Crystal  Space group  Case  Theory  Remark  Result
rutile SnO₂  #136  zinc on the tin site (Zn_{Sn}), 0 charge state, total spin 1, close to C2v  DD-PBE0 on HSE06 geometries  a lower, rearranged state exists  N↑ − N↓ summed over all O atoms 2.04 electrons; N↑ − N↓ summed over all Sn atoms -0.03 electrons; N↑ − N↓ summed over all Zn atoms -0.01 electrons
reactant complex (RC) for the abstraction Nb(CH₃)₃Cl₂(g) + NH₂(g) → Nb(CH₂)(CH₃)₂Cl₂(g) + NH₃(g)  -  2S+1 = 2  ωB97M-V//ωB97X-D3(BJ)  not checked against measurements  H(298 K) − ΣH(free reactants, 298 K) -48.9 kJ mol⁻¹
zinc-blende GaAs  F-43m  N on As's site next to interstitial H, net spin 0 μB at charge +1 and 1 μB at charge 0  HISS  such values missed their lab check  Franck–Condon relaxation energy in charge state +1 after a vertical transition from charge state 0 0.50 eV; Huang–Rhys factor on the q = +1 potential energy surface, starting from the q = 0 structure 30; effective harmonic phonon energy of the q = +1 potential energy curve in the +1/0 configuration coordinate diagram 16 meV; Franck–Condon relaxation energy in charge state 0 after a vertical transition from charge state +1 0.38 eV; Huang–Rhys factor on the q = 0 potential energy surface, starting from the q = +1 structure 22; effective harmonic phonon energy of the q = 0 potential energy curve in the +1/0 configuration coordinate diagram 17 meV
polar orthorhombic (Pca21) ZrO2 with Sr on 3.12% of the cation sites and Mo on 3.12% of the cation sites  -  stress-free, one quasi-random Zr30SrMoO64 cell, lowest unconstrained path found for polarization reversal in 32 formula units  r²SCAN+rVV10  not checked against measurements  switching barrier Eb 14.8 meV per formula unit
InF₃(011̄2) facet  -  reaction In* + F* + CF3COOH(g) → In(CF3COO)* + HF(g) at a top In atom (originally bonded to 6 F), 1.17 nm² slab cell  ωB97M-V//r²SCAN+rVV10  not checked against measurements  ΔE_uptake of the ligand -0.69 eV
tetragonal HfSiO₄  #141  tungsten on the hafnium site (W_{Hf})  r²SCAN with HSE06 band edges  spin-orbit coupling matters here, and is left out; less sure for a partly filled d or f shell; the host's gap may be too narrow  charge-state transition level (2+/+) referenced to the VBM 2.66 eV; charge-state transition level (2+/+) under the CBM 4.58 eV; charge-state transition level (+/0) referenced to the VBM 3.97 eV; charge-state transition level (+/0) under the CBM 3.28 eV; charge-state transition level (0/−) referenced to the VBM 5.33 eV; charge-state transition level (0/−) under the CBM 1.92 eV
(001)-oriented monoclinic ZrO₂ after surface hydroxylation (7.5 × 10¹⁴ OH/cm² in bridging sites)  -  C atom (in C7H12HfNO; bonded to H, 2 C and Hf; one of 5 alike) of the adsorbed product of the step O-Hf(C5H5)(NMe2)2* + H2O → O-Hf(C5H5)(NMe2)(OH)* + HNMe2 (earlier: HfCp(NMe2)3 binds at O-H and loses NMe2 as HNMe2), adsorbed at a surface density of 0.93 × 10¹⁴ per cm²  PBEsol ΔSCF on r²SCAN+rVV10 geometries  its lab check passed, but had no case like this; the product may have lower forms  BE(C 1s) relative to E_vac of the surface prior to adsorption (single-line experimental calibration) 289.69 eV
SiO₂/Si₀.₇₅Ge₀.₂₅(001) strained to Si  -  Si atom (bonded to 3 Si at 2.34 to 2.44 Å; 2.1 Å from the defect's centre; 4.9 Å into the Si0.75Ge0.25 from the interface) at a Ge vacancy (charge -2; 6.3 Å into the Si0.75Ge0.25 from the interface) in a stack  HSE06 ΔSCF  atoms' shifts narrowly missed their lab check; one small model of the interface; the alloy is an ordered stand-in; the frozen core made Si's shifts 12% too large in test molecules; not converged with the cell's size  Si 2p core-level shift relative to the same atom in the defect-free structure -1.19 eV
reaction CH₃CH₂OH* → CH₃CHOH* + H* on Ru(0001) precovered with 1.3 COD per nm²  -  1.59 nm² cell, cod: 1,5-cyclooctadiene  optB88-vdW//rev-vdW-DF2  the same calculation in rev-vdW-DF2 missed its lab check on clean surfaces' barriers; any barrier to entering the layer is left out  transition-state energy referenced to the vapour-phase reactant 0.20 eV
polar o-phase (Pca21) ZrO₂ (111) layer between two grounded Au (111) contacts  -  sharp-interface monodomain model, 6 cation planes, fcc Au strained to the film's in-plane cell, cubic fluorite reference for P  r²SCAN+rVV10  this method missed its lab check; the electrode is strained by up to 6.8%; an electrode reconstructed; includes any change in the interface's bonding  change in the interfacial barrier EC − EF on ferroelectric switching (P away from minus toward the electrode) 0.31 eV; effective screening length λ_eff 0.051 Å
amorphous Si2N2O with 1.7 NH2, 3.4 OH and 3.4 NH per nm²  -  etch step (*O)SiF3 + HCl(g) → *OH + SiClF3(g) (HCl breaking the last Si-O back bond; once the site has reacted with 2 HF; the site also has a dative bond to *NH2), at the Si that starts bonded to F at 1.64, F at 1.64, F at 1.67, N at 1.75 and O at 1.77 Å, whose 1.77 Å bond breaks, 1.18 nm² cell  HSE06-D3(BJ)//r²SCAN+rVV10  not checked against measurements; one patch of a glass that a learned potential made; one site of one small amorphous model; the reference surface relaxed to a lower form; the surface is metastable, as it has a lower form  energy of the separated products relative to the separated reactants for the best site found 0.18 eV
uncovered GaSb (110) crystal face  -  etch step CH2F2(g) → CH2F (on 1 Sb) + F (on 1 Ga) (CH2F2 breaking its C-F bond), A_cell = 1.58 nm²  r²SCAN+rVV10  not checked against measurements  energy of adsorption before reaction (negative = favourable) -0.33 eV; product energy relative to the separated reactants -0.76 eV
cubic ordered AlSb₀.₇₅As₀.₂₅  #215  zirconium on the aluminum site (Zr_{Al}), ordered alloy  DD-RSH-CAM  -  minimum Zr–As interatomic distance in charge state +1 2.62 Å; off-center displacement of Zr (charge state +1) 0.13 Å
amorphous In-Ga-Zn-O (In:Ga:Zn = 1:3:6)  -  O atom (bonded to 1 In, 1 Ga and 2 Zn; 2.90 Å from the defect) at an O vacancy holding one H (charge +1; as H on metal; the missing O was bonded to 1 Ga and 3 Zn; nearest metals Ga at 1.7 Å, Zn at 2.0 Å, Zn at 2.1 Å, Zn at 2.6 Å and Zn at 3.4 Å)  LAK on r²SCAN geometries  such values missed their lab check; a learned potential made the glass  oxygen-17 quadrupolar coupling C_Q -2.99 MHz
GaN  -  iridium on the gallium site (Ir_{Ga}), charge +1, spin 1/2, about Cs symmetry, nucleus: Ga with 4 N at 1.94 to 1.99 Å, 3.25 Å from the atom with the most spin, mean of 2 alike  HSE06  the isotropic part lacks core polarization  ⁶⁹Ga principal hyperfine coupling constant (smallest in magnitude) 39.8 MHz; ⁶⁹Ga A-tensor eigenvalue of intermediate magnitude 41.2 MHz; gallium-69 hyperfine parameter along the principal axis of strongest coupling 49.2 MHz
zinc-blende AlP  #216  rhodium on the aluminum site (Rh_{Al})  DD-RSH-CAM  -  emission FWHM at 300 K for electron capture in charge state +1 0.32 eV
amorphous In-Ga oxide (In:Ga = 1:5)  -  O atom (bonded to 1 In and 2 Ga; to 2 In and 2 Ga without the defect; 2.55 Å from the defect) at interstitial H (charge -1; as a hydroxyl; nearest metals In at 2.5 Å, Ga at 2.6 Å, Ga at 2.6 Å, In at 3.0 Å and Ga at 3.2 Å)  r2SCAN  not checked against measurements; a learned potential made the glass; metals trap two of the electrons, and in HSE06 such forms are almost never as stable as charge +1; without the cell's charged background, about 0.2 eV higher per unit of positive charge; with the core hole its sign may differ  O 1s XPS binding energy shift (initial-state approximation) referenced to the mean of all O sites in the defect-free film -0.41 eV; initial-state ΔBE(O 1s) vs. the same atom without the defect -0.44 eV
cubic CdTe  #216  S_Te substitutional defect at a 30° Shockley partial with Te core, b = 1/6⟨112⟩, ξ ∥ ⟨110⟩, slip plane (111), lowest-energy core configuration found, one defect every 18.5 Å along the line  r2SCAN  this method missed its lab check in Si  defect–dislocation binding energy for q = 0, positive for attraction 0.13 eV
amorphous In-Ga-Zn-O (In:Ga:Zn = 2:3:1)  -  O atom (bonded to 4 In; 2.73 Å from the defect) at interstitial H (charge -1; as H on metal; nearest metals In at 1.8 Å, In at 2.1 Å, Ga at 2.7 Å, Ga at 2.8 Å and In at 3.2 Å)  r2SCAN  not checked against measurements; a learned potential made the glass; the structure isn't a minimum in HSE06; usually not the lowest form at this charge; includes a lasting rearrangement of the glass; without the cell's charged background, about 0.2 eV higher per unit of positive charge; with the core hole its sign may differ  O 1s XPS binding energy shift (initial-state approximation) referenced to the mean of all O sites in the defect-free film 0.32 eV; initial-state ΔBE(O 1s) vs. the same atom without the defect 0.17 eV
gaseous AlClI  -  name: chloroiodoaluminium  binary-encounter-Bethe (BEB) theory on G0W0 levels//ωB97X-D3(BJ)  not checked against measurements  total electron impact ionisation cross-section at 70 eV 12.0 Å²; total electron impact ionisation cross-section at 100 eV 11.0 Å²; total electron impact ionisation cross-section at 200 eV 7.98 Å²; total electron impact ionisation cross-section at 500 eV 4.37 Å²; total electron impact ionisation cross-section at 1000 eV 2.57 Å²
initially bare Pd(111), after adsorbing 7.6 F per nm²  -  reaction 1/2 F2(g) → F(surface), 0.79 nm² cell  rev-vdW-DF2//r²SCAN+rVV10  r2SCAN+rVV10 missed its lab check; a rebuilt layer, which a real surface needn't reach; its electronic state is in doubt; r2SCAN+rVV10's magnetism here may be an artefact  coverage-averaged reaction energy, 0 → this coverage -2.06 eV; mean ΔE_rxn from 5.1 nm⁻² up to this coverage -1.96 eV
elementary step CH₃CCHCCH₂* → CH₂CCH* + CH₃C* over Al/Cu-terminated CuAl₂(101) (θ phase)  -  -  rev-vdW-DF2  this method missed its lab check; the surface itself rearranges; a much lower path may exist  forward activation barrier from the adsorbed reactant 1.78 eV
elementary step Co(CH₂CHCH₂)(CO)₃* ⟶ Co(CH₂CHCH₂)(CO)₂* + CO* on CoSi₂(111) (Si termination) precovered with 2.7 N(CH₃)₂/nm²  -  slab cell with a surface area of 1.49 nm²  harmonic transition-state theory on rev-vdW-DF2  this method missed its lab check on clean surfaces' barriers; the path may rise further; only an estimate, as no saddle converged; may be too fast, as any rise to the separated fragments isn't counted  decadic logarithm of the forward rate coefficient in s⁻¹ at 200 °C 7.4; decadic logarithm of the forward rate coefficient in s⁻¹ at 300 °C 8.0; decadic logarithm of the forward rate coefficient in s⁻¹ at 400 °C 8.5
SiH* → H* + Si* on Rh(100)  -  -  harmonic transition-state theory on optB88-vdW//rev-vdW-DF2  the same calculation in rev-vdW-DF2 missed its lab check on barriers; the saddle is mainly another motion than the bond's breaking  decadic logarithm of the forward rate coefficient in s⁻¹ at 200 °C 7.3; decadic logarithm of the forward rate coefficient in s⁻¹ at 300 °C 8.3; decadic logarithm of the forward rate coefficient in s⁻¹ at 400 °C 9.1; log10 of the site-normalized backward rate constant in s⁻¹ at unit coverages, 300 °C 6.3
the reaction Hf(N(CH3)2)4* → Hf(N(CH3)2)3* + N(CH3)2* on Si-terminated HfSi(210) (axes b < c < a)  -  -  harmonic transition-state theory on RPBE//rev-vdW-DF2  -  log10 of the site-normalized backward rate constant in s⁻¹ at unit coverages, 300 °C -0.9; log₁₀ of the surface reaction probability per collision from the gas phase at 300 °C -15.3
hexagonal TaN  #187  free-standing (0001) nanofilm (thickness 1.3 nm), 9 atomic layers thick, Ta-terminated top and bottom, top side covered with 6.7 ordered H adatoms per nm², current in the [112̄0] direction at 300 K  PBEsol on rescaled r²SCAN geometries  not checked against measurements; a slightly lower magnetic state may exist  G_ball/W 5.36 G₀/nm; ballistic electrical conductance divided by cross-section area 0.321 ×10¹⁵ S/m²; Sharvin conductance per unit area relative to the bulk value 6.92; conductivity relative to bulk at the same constant relaxation time 5.95
AlAs (F-43m) with Ge on 3.12% of the As sites (6.8×10²⁰ cm⁻³)  -  periodic array of neutral dopants, at the undoped r2SCAN lattice, no spin-orbit coupling  HSE06 on r²SCAN geometries  not checked against measurements  cell volume times rms matrix element of the dopant potential between valence states separated by 0.55 Å⁻¹ and lying 0.17 eV from the band edge 120 eV Å³
an extra Ni atom in amorphous Al2SiO5  -  charge +1, mean over cells  r2SCAN  not checked against measurements; a learned potential made the glass  barrier for 10 Å migration out of its deepest site 1.44 eV
wurtzite-structured Ga₀.₆₇Sc₀.₃₃N(0001) thin film with zirconium-terminated ZrB₂(0001) top and bottom electrodes shorted together  -  8 cation monolayers, ordered supercell with zigzag chains of the less abundant cation, AlB₂-type ZrB₂ strained to match the film in-plane, single-domain  r²SCAN+rVV10  the same calculation in HSE06 missed its lab check; an interface reacted; carriers spilled into the film in r2SCAN+rVV10, so barriers and fields reflect a pinned band edge, not the interface  electron SBH at the interface on the tail side of the polarization vector -0.29 eV; electron barrier height for polarization directed toward the interface 1.71 eV; hole Schottky barrier height with polarization pointing away from the interface 3.77 eV; hole injection barrier at the electrode to which the polarization points 1.78 eV
interstitial O at the coincidence interface of Si-terminated NiSi2(111) with N-terminated TiN(111)  -  one solute atom per 0.88 nm², matched at 7:12 surface cells, rotated by 10.9°, TiN strained by -2.8% and -2.8%  r2SCAN  not checked against measurements; an idealized interface, with no sites tried inside the TiN; the fracture surfaces are metastable; the conductor would break within itself first  E_seg^FS, interstitial solute from bulk NiSi₂ to the TiN fracture surface (negative = bound) 0.57 eV
theta-Al₂O₃  -  complex of an aluminum vacancy defect and a hydrogen interstitial (Vac_{Al}–Hᵢ), charge +1, spin 3/2, on the Al site with 4 O at a mean 1.77 Å, about Cs symmetry, nucleus: O with 3 Al at 1.80 to 1.94 Å, 4.76 Å from the atom with the most spin, mean of 2 alike  DD-PBE0 on HSE06 geometries  -  ¹⁷O Fermi contact term -15.9 MHz; ¹⁷O dipolar hyperfine coupling T (A∥ = a_iso + 2T) -26.7 MHz; CQ(¹⁷O) -6.87 MHz; integrated spin magnetization in the atom's Voronoi volume 0.482 electrons
amorphous In-Ga-Zn-O (In:Ga:Zn = 3:2:1)  -  O atom (bonded to 1 In, 1 Ga and 1 Zn; 3.97 Å from the defect) at interstitial H (charge -1; as a hydroxyl; nearest metals Ga at 2.5 Å, In at 2.6 Å, Zn at 2.6 Å, Zn at 3.0 Å and In at 3.1 Å)  LAK on r²SCAN geometries  such values missed their lab check; a learned potential made the glass; it may ionize in a larger cell; metals trap two of the electrons, and in HSE06 such forms are almost never as stable as charge +1; includes a lasting rearrangement of the glass  oxygen-17 quadrupolar coupling C_Q 4.51 MHz